{"formula": "Cd3HgS3Se(010) surface", "sg": "Cm", "case": "10.4 Å thick layer", "xc": "DFT-PBEsol", "ionization energy [eV]": 5.83}
{"formula": "hexagonal YH3O3", "sg": "P63/m", "case": "(0001) surface, 5.2 Å film", "xc": "DFT-PBEsol", "ionization energy [eV]": 5.66}
{"formula": "MnSbS2Cl", "sg": "Pnma", "case": "(010) surface, 7.5 Å film", "xc": "DFT-PBEsol", "remark": "not the ground state", "ionization energy [eV]": 5.01}
{"formula": "CaZnO2", "sg": "Pnma", "case": "(001) surface, 5.3 Å film", "xc": "DFT (LDA)", "ionization energy [eV]": 6.05}